First-principles data

We ran DSH on Cu2InNaSe4Ti (space group P-42m, no. 111) (on the lattice of Cu2AgInTiSe4) and found that its computed smallest direct gap is 2.277 eV. We ran r²SCAN-L on Al3AsN3Sb (space group Cm, no. 8) (remark: doubtful: it includes the strain energy of another functional's geometry) and found that its energy of formation is -0.7 eV/atom. When Ba3LiMg4 (space group P4/mmm) is calculated with DFT-r2SCAN, the density is 2.930 g/cm³, the mean distance to the nearest neighbour is 3.526 Å, the lattice constant a is 4.066 Å, the lattice constant c is 17.69 Å and the mean distance from the Li site to its 8 nearest neighbours is 3.272 Å. We ran DFT-PBEsol on Co12FePt3 (space group P4/mmm, no. 123) and found that its energy of formation is 0.0 eV/atom.